Calculated properties

Ni₃Si in #221
functional: HSE06
remark: doubtful: it includes the strain energy of another functional's geometry
formation energy per atom: -0.40 eV per atom
experiment: formation enthalpy -35.5 kcal/mol (298 K)

BaSrMgB₂S₆ in #8
functional: WC
formation energy per atom: -1.43 eV per atom